Relaxed structures from a DFT study of Li on Ga's site at the threading mixed (a+c) dislocation in GaN (P63mc)

They can include metastable forms and reference structures, such as a clean host or a free molecule. Learned potentials proposed many of the starting structures, and made any amorphous part.

The defect in the dipole's cell (Ga335LiN336, net moment 2 μB), relaxed in r2SCAN:
672
Lattice="19.2073 -19.3712 2.4399 18.9034 19.3712 -3.2153 0 0 10.3674" pbc="T T T"
N 16.95 11.994 -1.872
N 20.166 11.98 -1.772
N 23.335 11.989 -1.813
N 15.479 14.844 -1.809
N 21.703 9.18 -1.722
N 18.728 14.769 -1.663
N 21.922 14.761 -1.648
Ga 28.04 7.45 -1.512
Ga 13.675 10.165 -1.548
Ga 15.295 7.294 -1.376
Ga 26.442 10.16 -1.387
N 20.63 17.535 -1.436
N 17.454 17.572 -1.444
Ga 16.896 10.117 -1.28
Ga 15.344 12.944 -1.318
Ga 24.909 7.43 -1.207
Ga 20.134 10.108 -1.185
Ga 23.27 10.131 -1.226
Ga 24.926 12.904 -1.206
Ga 26.619 4.72 -1.124
Ga 18.545 7.359 -1.137
Ga 21.756 7.404 -1.087
Ga 18.581 12.888 -1.14
Ga 21.771 12.892 -1.113
Ga 17.162 15.695 -1.001
Ga 20.336 4.618 -0.901
Ga 23.512 4.651 -0.93
Ga 20.362 15.664 -0.946
Ga 28.593 2.092 -0.788
Ga 25.46 1.915 -0.685
Ga 19.087 18.447 -0.716
Ga 35.34 0.974 -0.63
Ga 32.21 1.263 -0.614
Ga 19.142 1.826 -0.612
Ga 22.302 1.871 -0.621
Ga 30.319 -0.509 -0.485
N 32.569 4.782 -0.378
Ga 21.06 -0.923 -0.286
Ga 24.22 -0.886 -0.312
Ga 27.361 -0.807 -0.329
N 7.077 4.64 -0.281
Ga 12.852 0.538 -0.125
Ga 34.173 3.785 -0.118
N 10.348 4.574 -0.112
N 8.858 7.397 -0.061
Ga 26.212 -3.631 0.03
Ga 9.879 0.839 0.029
Ga 3.567 0.915 0.047
Ga 6.729 0.908 0.036
N 31.301 -4.39 0.128
N 10.518 10.211 0.102
Ga 29.486 -3.553 0.245
N 12.114 7.325 0.223
Ga 16.796 -3.798 0.319
Ga 5.442 3.693 0.262
Ga 8.65 3.663 0.33
N 29.556 4.795 0.265
Ga 28.021 -6.377 0.363
N 13.707 4.409 0.408
N 27.983 7.468 0.429
N 13.715 10.181 0.425
Ga 7.208 6.468 0.454
Ga 11.922 3.577 0.558
Ga 10.426 6.414 0.641
N 15.324 7.282 0.597
N 26.41 10.183 0.559
Ga 31.274 -6.291 0.73
N 12.205 -4.769 0.723
Ga 31.194 4.078 0.709
N 24.893 7.415 0.739
N 16.908 10.124 0.687
N 24.896 12.948 0.745
N 15.371 12.969 0.651
Ga 15.399 -6.588 0.831
N 26.597 4.689 0.818
N 18.562 7.327 0.826
N 20.104 10.138 0.797
N 23.283 10.169 0.751
N 18.567 12.919 0.821
N 21.747 12.93 0.842
N 10.645 -7.436 0.877
N 17.13 4.503 0.939
Ga 29.606 6.607 0.88
N 21.76 7.36 0.881
Ga 12.079 9.207 0.87
N 33.482 -1.653 1.002
N 23.527 4.619 1.022
Ga 13.672 6.292 1.022
N 17.133 15.728 0.96
N 20.323 15.704 1.011
N 20.363 4.578 1.059
Ga 28.014 9.276 1.053
Ga 13.698 12.054 1.076
N 7.551 -7.389 1.22
Ga 13.849 -4.059 1.181
N 28.649 2.012 1.165
Ga 15.277 9.177 1.192
N 19.043 18.492 1.238
Ga 12.274 -6.585 1.329
N 9.226 -4.666 1.26
Ga 33.14 -3.533 1.255
N 35.358 1.029 1.33
N 32.237 1.341 1.325
N 19.17 1.778 1.347
N 22.336 1.834 1.337
N 25.499 1.874 1.274
Ga 26.497 6.539 1.312
Ga 24.87 9.255 1.326
Ga 16.938 11.979 1.348
N 30.295 -0.527 1.439
N 16.013 1.631 1.361
Ga 28.193 3.843 1.408
Ga 16.954 6.405 1.413
Ga 18.512 9.205 1.401
Ga 21.713 9.232 1.43
Ga 23.334 11.987 1.418
Ga 15.458 14.794 1.403
Ga 10.691 -9.241 1.494
N 6.159 -4.609 1.484
Ga 23.368 6.485 1.521
Ga 20.157 11.972 1.454
N 11.202 -1.989 1.564
N 24.247 -0.923 1.643
N 27.376 -0.85 1.622
Ga 15.621 3.505 1.606
Ga 20.191 6.457 1.555
Ga 18.706 14.738 1.558
Ga 21.901 14.737 1.581
N 8.057 -1.852 1.678
N 14.763 -1.37 1.708
N 17.906 -1.06 1.73
N 21.085 -0.965 1.672
Ga 35.147 -0.857 1.743
Ga 25.136 3.738 1.688
Ga 9.155 -6.509 1.769
Ga 10.826 -3.828 1.845
N 4.895 -1.834 1.752
N 12.833 0.566 1.805
Ga 18.816 3.655 1.757
Ga 21.998 3.704 1.78
N 34.144 3.866 1.816
Ga 17.433 17.53 1.781
Ga 20.602 17.505 1.791
Ga 32.115 -0.581 1.886
N 19.876 -3.75 2.026
N 23.034 -3.71 1.952
N 26.24 -3.67 1.992
N 3.594 0.941 2.002
N 6.756 0.937 1.99
N 9.895 0.878 1.981
Ga 27.155 1.039 1.993
Ga 30.364 1.485 2.03
N 23.069 -14.725 2.122
Ga 7.758 -3.715 2.125
Ga 17.674 0.829 2.114
Ga 20.809 0.913 2.089
Ga 23.97 0.954 2.055
Ga 33.855 2.012 2.127
N 19.901 -14.721 2.191
N 21.624 -6.486 2.193
N 24.817 -6.457 2.176
Ga 4.625 -3.7 2.242
N 29.504 -3.55 2.193
N 5.468 3.718 2.219
N 21.63 -11.979 2.271
N 24.827 -11.968 2.253
N 23.269 -9.223 2.263
N 26.485 -9.195 2.323
N 28.056 -6.394 2.328
N 16.772 -3.884 2.256
Ga 14.655 0.575 2.255
N 8.682 3.696 2.293
N 16.785 -14.655 2.384
N 18.476 -11.968 2.432
N 20.095 -9.246 2.361
N 18.475 -6.538 2.374
Ga 19.559 -1.883 2.446
Ga 22.719 -1.838 2.392
Ga 25.881 -1.788 2.386
Ga 29.049 -1.658 2.359
Ga 12.878 -1.402 2.406
Ga 9.7 -1.008 2.382
Ga 6.515 -0.936 2.445
N 7.23 6.487 2.414
Ga 19.609 -18.455 2.522
Ga 16.395 -2.036 2.537
Ga 3.346 -0.929 2.483
N 11.953 3.591 2.517
N 31.066 3.757 2.525
N 16.939 -9.256 2.619
N 10.46 6.429 2.608
Ga 21.476 -15.687 2.723
N 31.338 -6.29 2.709
Ga 21.494 -4.622 2.695
Ga 24.669 -4.582 2.673
Ga 11.559 1.696 2.712
Ga 2.046 1.844 2.73
Ga 5.21 1.847 2.708
Ga 8.381 1.815 2.722
Ga 18.339 -15.678 2.837
N 15.337 -11.936 2.751
Ga 23.239 -7.37 2.847
N 15.341 -6.562 2.77
Ga 27.926 -4.493 2.8
N 29.548 6.537 2.819
N 12.11 9.198 2.842
Ga 20.064 -12.92 2.941
Ga 23.223 -12.909 2.853
Ga 21.698 -10.154 2.939
Ga 24.874 -10.125 2.913
Ga 26.442 -7.325 2.904
Ga 18.391 -4.684 2.861
Ga 7.096 4.613 2.941
Ga 32.675 4.683 2.869
Ga 28.083 -10.112 3.039
N 13.789 -9.241 3.009
Ga 20.09 -7.41 2.953
N 13.727 -3.787 3
N 13.73 6.297 3
N 27.974 9.243 2.993
N 13.713 12.07 3.049
Ga 18.554 -10.163 3.119
Ga 29.678 -7.271 3.144
Ga 10.355 4.531 3.1
Ga 16.941 -12.885 3.177
N 12.206 -11.897 3.198
Ga 16.97 -7.441 3.235
N 33.118 -3.531 3.208
Ga 8.848 7.38 3.155
N 15.298 9.172 3.162
N 12.215 -6.528 3.269
Ga 15.321 -4.725 3.327
N 28.1 3.742 3.35
N 26.45 6.486 3.256
N 24.856 9.23 3.266
Ga 10.486 10.195 3.314
N 16.952 11.997 3.314
Ga 15.415 -10.144 3.446
N 10.64 -9.208 3.435
Ga 31.373 -4.432 3.369
N 16.974 6.378 3.378
Ga 12.077 7.3 3.433
N 18.513 9.192 3.353
N 21.707 9.227 3.387
N 20.17 11.996 3.403
N 23.335 12.007 3.36
N 15.479 14.845 3.375
N 15.542 3.517 3.54
Ga 29.703 4.747 3.509
N 20.179 6.432 3.514
N 23.34 6.45 3.471
N 18.728 14.773 3.519
N 21.922 14.767 3.535
Ga 13.833 -12.802 3.594
N 25.071 3.68 3.636
Ga 13.762 4.424 3.649
Ga 13.676 10.166 3.636
Ga 13.84 -7.447 3.667
N 9.106 -6.463 3.714
N 35.108 -0.815 3.695
N 18.771 3.624 3.715
N 21.949 3.659 3.735
Ga 28.04 7.452 3.671
N 20.63 17.537 3.747
N 17.454 17.573 3.74
N 10.738 -3.742 3.783
N 32.084 -0.567 3.822
Ga 15.296 7.296 3.807
Ga 26.442 10.161 3.807
Ga 12.265 -10.108 3.866
Ga 16.897 10.118 3.913
Ga 15.344 12.945 3.869
Ga 12.351 -4.732 3.967
N 20.755 0.863 4.042
N 23.908 0.898 4.012
N 27.09 0.976 3.955
N 30.293 1.359 3.969
Ga 18.547 7.363 4.049
Ga 24.911 7.435 3.98
Ga 23.3 10.168 4.015
Ga 24.926 12.911 3.988
Ga 10.704 -7.419 4.122
N 7.701 -3.66 4.072
N 17.624 0.79 4.063
N 33.845 2.092 4.076
Ga 26.618 4.722 4.06
Ga 21.76 7.428 4.092
Ga 20.11 10.141 4.061
Ga 18.583 12.895 4.056
Ga 21.772 12.901 4.082
N 4.578 -3.653 4.194
Ga 33.468 -1.729 4.222
N 14.619 0.548 4.188
Ga 17.088 4.563 4.153
Ga 17.162 15.697 4.184
Ga 20.362 15.667 4.239
N 22.668 -1.889 4.347
N 25.834 -1.844 4.342
N 28.976 -1.755 4.317
N 12.827 -1.33 4.342
N 9.648 -0.955 4.343
Ga 20.34 4.63 4.283
Ga 23.51 4.661 4.254
N 19.508 -1.937 4.401
N 3.296 -0.884 4.437
N 6.462 -0.886 4.401
Ga 28.593 2.092 4.395
N 19.631 -18.422 4.478
Ga 7.567 -7.389 4.464
Ga 9.249 -4.695 4.503
N 16.393 -2.113 4.487
Ga 25.459 1.918 4.498
Ga 19.087 18.448 4.468
N 21.445 -4.662 4.647
N 24.642 -4.616 4.633
Ga 35.341 0.972 4.554
Ga 32.21 1.262 4.57
Ga 15.989 1.716 4.582
Ga 19.144 1.831 4.57
Ga 22.303 1.874 4.562
N 21.494 -15.662 4.676
Ga 6.147 -4.63 4.718
Ga 30.319 -0.508 4.699
N 11.499 1.779 4.672
N 1.997 1.887 4.684
N 5.167 1.889 4.663
N 8.344 1.863 4.68
N 18.343 -15.643 4.786
N 23.232 -12.892 4.807
N 23.219 -7.385 4.802
N 18.316 -4.74 4.806
N 27.917 -4.543 4.771
Ga 11.149 -2.074 4.795
N 32.571 4.781 4.805
N 20.056 -12.902 4.891
N 21.683 -10.151 4.89
N 24.88 -10.122 4.871
N 20.046 -7.429 4.9
N 26.446 -7.34 4.868
Ga 8.022 -1.888 4.904
Ga 14.739 -1.282 4.946
Ga 21.061 -0.922 4.898
Ga 24.22 -0.885 4.872
Ga 27.361 -0.806 4.855
N 7.077 4.64 4.903
N 28.105 -10.113 5.005
Ga 4.864 -1.861 4.98
Ga 17.888 -0.993 4.951
N 16.912 -12.862 5.119
N 18.519 -10.161 5.063
N 29.711 -7.287 5.117
Ga 12.852 0.538 5.059
Ga 34.174 3.783 5.066
N 10.348 4.574 5.072
N 8.857 7.397 5.122
Ga 18.097 -17.508 5.242
N 16.903 -7.47 5.178
Ga 23.011 -3.675 5.179
Ga 26.212 -3.631 5.214
Ga 9.879 0.838 5.212
Ga 3.567 0.914 5.231
Ga 6.729 0.907 5.219
N 15.205 -4.81 5.266
N 31.301 -4.39 5.311
Ga 19.864 -3.708 5.258
N 10.515 10.211 5.285
Ga 19.954 -14.758 5.425
Ga 23.105 -14.753 5.351
N 15.36 -10.16 5.387
Ga 21.624 -6.461 5.425
Ga 24.8 -6.43 5.402
Ga 29.486 -3.553 5.429
Ga 5.442 3.692 5.445
N 29.56 4.793 5.448
N 12.111 7.324 5.407
N 13.765 -12.845 5.533
Ga 21.661 -11.992 5.503
Ga 24.837 -11.978 5.479
Ga 23.276 -9.215 5.493
Ga 26.472 -9.191 5.545
Ga 28.021 -6.377 5.546
Ga 16.797 -3.797 5.502
Ga 8.65 3.662 5.514
Ga 16.861 -14.708 5.625
Ga 20.121 -9.238 5.597
N 13.767 -7.478 5.608
Ga 18.498 -6.51 5.615
N 13.707 4.407 5.592
Ga 7.208 6.468 5.638
N 27.989 7.466 5.611
N 13.706 10.181 5.607
Ga 18.528 -11.987 5.671
Ga 11.921 3.576 5.741
N 26.429 10.177 5.746
N 12.207 -10.137 5.805
Ga 10.424 6.413 5.825
N 15.318 7.281 5.779
N 15.368 12.971 5.835
Ga 16.987 -9.267 5.86
Ga 31.274 -6.291 5.915
N 12.206 -4.768 5.906
Ga 31.196 4.075 5.893
N 24.901 7.414 5.925
N 16.883 10.121 5.873
N 23.343 10.199 5.904
N 24.899 12.959 5.934
Ga 15.403 -11.973 5.992
Ga 15.4 -6.588 6.015
N 26.601 4.688 6.002
N 21.765 7.22 6.014
N 18.552 7.33 6.011
N 20.028 10.175 5.951
N 18.561 12.937 6.01
N 21.745 12.932 6.033
N 10.644 -7.435 6.061
N 17.128 4.503 6.123
Ga 29.61 6.604 6.063
Ga 12.075 9.207 6.053
N 17.13 15.734 6.144
N 33.483 -1.652 6.186
N 20.362 4.579 6.243
N 23.536 4.609 6.205
Ga 13.669 6.29 6.205
Ga 28.022 9.273 6.238
N 20.324 15.708 6.195
Ga 13.845 -9.27 6.252
N 28.65 2.01 6.348
Ga 13.696 12.053 6.259
Ga 12.274 -11.932 6.44
N 7.549 -7.386 6.407
N 9.226 -4.665 6.444
Ga 13.849 -4.058 6.364
Ga 33.14 -3.533 6.44
Ga 15.268 9.177 6.376
N 19.042 18.494 6.422
Ga 12.274 -6.585 6.513
N 35.358 1.029 6.513
N 32.237 1.342 6.508
N 16.013 1.631 6.545
N 19.172 1.781 6.53
N 22.336 1.835 6.52
N 25.501 1.871 6.457
Ga 26.503 6.539 6.495
Ga 24.849 9.264 6.506
Ga 16.94 11.976 6.526
N 30.295 -0.527 6.623
Ga 28.197 3.842 6.591
Ga 16.949 6.408 6.595
Ga 18.528 9.222 6.577
Li 21.695 9.351 6.639
Ga 20.155 11.943 6.629
Ga 23.329 11.96 6.596
Ga 15.458 14.795 6.587
Ga 10.69 -9.24 6.677
N 6.16 -4.605 6.666
N 11.202 -1.988 6.748
Ga 23.39 6.48 6.717
Ga 18.705 14.742 6.742
N 24.247 -0.923 6.827
N 27.377 -0.851 6.806
Ga 15.618 3.505 6.789
Ga 20.168 6.47 6.757
Ga 21.901 14.733 6.764
N 8.058 -1.851 6.862
N 4.896 -1.832 6.936
N 14.764 -1.37 6.891
N 17.907 -1.058 6.913
N 21.085 -0.964 6.855
Ga 35.147 -0.856 6.927
Ga 18.81 3.656 6.943
Ga 25.143 3.733 6.873
Ga 9.155 -6.508 6.955
Ga 10.827 -3.827 7.029
N 12.833 0.566 6.988
Ga 22 3.706 6.963
N 34.144 3.866 6.999
Ga 17.432 17.533 6.964
Ga 20.603 17.506 6.974
N 23.034 -3.71 7.135
Ga 32.115 -0.581 7.069
N 18.047 -17.458 7.195
N 19.876 -3.749 7.209
N 26.24 -3.67 7.176
N 3.594 0.942 7.186
N 6.756 0.938 7.174
N 9.895 0.879 7.165
Ga 23.971 0.954 7.239
Ga 27.156 1.037 7.177
Ga 30.364 1.485 7.214
N 23.069 -14.725 7.306
Ga 7.759 -3.713 7.309
Ga 17.674 0.83 7.298
Ga 20.81 0.914 7.273
Ga 33.854 2.012 7.311
N 19.901 -14.721 7.374
N 24.826 -11.968 7.437
N 23.269 -9.223 7.447
N 21.624 -6.486 7.376
N 24.817 -6.457 7.36
N 16.773 -3.883 7.44
Ga 4.626 -3.697 7.427
N 29.504 -3.551 7.376
Ga 14.655 0.575 7.439
N 5.468 3.718 7.403
N 21.631 -11.98 7.454
N 20.095 -9.246 7.544
N 26.484 -9.195 7.506
N 28.055 -6.394 7.512
Ga 29.05 -1.659 7.543
N 8.682 3.696 7.477
N 16.785 -14.656 7.567
N 18.477 -11.968 7.615
N 18.475 -6.538 7.558
Ga 19.559 -1.883 7.63
Ga 22.719 -1.838 7.576
Ga 25.881 -1.788 7.57
Ga 12.879 -1.402 7.59
Ga 9.7 -1.007 7.566
Ga 6.516 -0.935 7.629
N 7.23 6.487 7.598
Ga 19.609 -18.456 7.706
Ga 16.395 -2.035 7.72
Ga 3.346 -0.928 7.667
N 11.953 3.591 7.7
N 31.067 3.756 7.709
N 16.94 -9.256 7.802
N 10.459 6.429 7.792
Ga 21.476 -15.687 7.906
N 15.338 -11.937 7.934
N 31.337 -6.29 7.892
Ga 21.494 -4.621 7.878
Ga 24.669 -4.582 7.856
Ga 11.559 1.696 7.896
Ga 2.046 1.844 7.914
Ga 5.21 1.848 7.892
Ga 8.381 1.815 7.906
Ga 18.34 -15.679 8.02
Ga 23.223 -12.909 8.036
Ga 23.238 -7.37 8.031
N 15.342 -6.561 7.954
Ga 18.391 -4.683 8.044
Ga 27.925 -4.493 7.984
N 29.549 6.535 8.002
N 12.109 9.198 8.026
Ga 20.064 -12.921 8.125
Ga 21.698 -10.154 8.123
Ga 24.874 -10.125 8.097
Ga 20.091 -7.41 8.137
Ga 26.442 -7.325 8.088
Ga 7.096 4.613 8.124
Ga 32.675 4.683 8.053
Ga 28.081 -10.112 8.222
N 13.792 -9.241 8.192
N 13.727 -3.787 8.184
N 13.729 6.296 8.184
N 27.977 9.24 8.18
N 13.712 12.068 8.233
Ga 18.555 -10.163 8.302
Ga 29.677 -7.271 8.327
Ga 10.355 4.531 8.284
Ga 8.848 7.38 8.339
N 15.295 9.17 8.349
Ga 16.942 -12.886 8.361
N 12.209 -11.898 8.381
Ga 16.971 -7.441 8.418
N 33.117 -3.53 8.392
N 26.452 6.483 8.44
N 12.216 -6.528 8.453
Ga 15.321 -4.724 8.511
N 28.101 3.741 8.534
N 18.509 9.189 8.546
N 24.859 9.225 8.459
Ga 10.486 10.195 8.498
Ga 15.417 -10.144 8.629
N 10.647 -9.209 8.618
Ga 31.373 -4.432 8.553
N 16.971 6.375 8.562
Ga 12.077 7.3 8.617
N 15.54 3.516 8.723
Ga 29.703 4.746 8.693
N 20.171 6.416 8.703
N 23.343 6.436 8.661
Ga 13.835 -12.803 8.777
N 25.075 3.674 8.821
Ga 13.761 4.424 8.833
Ga 13.84 -7.448 8.851
N 9.107 -6.463 8.898
N 35.107 -0.813 8.879
N 18.766 3.617 8.899
N 21.948 3.652 8.917
Ga 12.27 -10.109 9.049
N 10.738 -3.741 8.967
N 32.084 -0.566 9.005
N 27.091 0.974 9.139
Ga 12.351 -4.732 9.151
N 17.622 0.788 9.247
N 20.754 0.86 9.226
N 23.908 0.896 9.196
N 30.293 1.359 9.153
Ga 10.704 -7.42 9.304
N 7.702 -3.656 9.256
N 33.844 2.094 9.26
Ga 17.086 4.561 9.336
N 4.577 -3.65 9.379
Ga 33.468 -1.728 9.406
N 14.619 0.547 9.372
N 22.668 -1.89 9.53
N 25.835 -1.845 9.526
N 28.976 -1.755 9.501
N 12.827 -1.33 9.526
N 9.648 -0.954 9.526
Ga 7.563 -7.393 9.642
N 19.507 -1.938 9.585
N 3.296 -0.881 9.621
N 6.462 -0.885 9.585
N 19.631 -18.42 9.662
Ga 9.248 -4.695 9.686
N 16.392 -2.114 9.671
N 21.444 -4.662 9.83
N 24.642 -4.616 9.816
Ga 15.988 1.715 9.766
N 5.167 1.89 9.847
N 21.494 -15.661 9.86
Ga 6.147 -4.627 9.903
N 11.5 1.78 9.856
N 1.997 1.888 9.868
N 8.344 1.863 9.863
N 18.343 -15.643 9.97
N 23.232 -12.891 9.991
N 23.219 -7.385 9.986
N 18.316 -4.74 9.989
N 27.917 -4.543 9.955
Ga 11.149 -2.074 9.979
N 20.056 -12.902 10.074
N 21.684 -10.151 10.074
N 24.879 -10.122 10.055
N 20.046 -7.429 10.084
N 26.446 -7.34 10.052
Ga 8.023 -1.887 10.088
Ga 14.739 -1.283 10.129
Ga 17.887 -0.994 10.135
N 18.519 -10.161 10.247
N 28.105 -10.113 10.188
Ga 4.863 -1.86 10.164
N 16.912 -12.862 10.302
N 29.711 -7.287 10.301
Ga 18.097 -17.508 10.426
N 16.903 -7.47 10.361
N 15.205 -4.81 10.449
Ga 19.864 -3.709 10.442
Ga 23.01 -3.676 10.362
Ga 23.105 -14.753 10.535
Ga 19.954 -14.757 10.609
N 15.36 -10.16 10.571
Ga 21.624 -6.461 10.609
Ga 24.8 -6.43 10.586
N 13.766 -12.846 10.717
Ga 21.661 -11.991 10.687
Ga 24.837 -11.978 10.662
Ga 23.276 -9.215 10.677
Ga 26.472 -9.191 10.729
Ga 16.86 -14.708 10.808
Ga 20.121 -9.239 10.781
N 13.767 -7.478 10.791
Ga 18.497 -6.51 10.799
Ga 18.528 -11.987 10.855
N 12.207 -10.138 10.989
Ga 16.987 -9.267 11.044
Ga 15.403 -11.973 11.176
Ga 13.845 -9.27 11.436
Ga 12.274 -11.932 11.624
N 18.047 -17.457 12.379
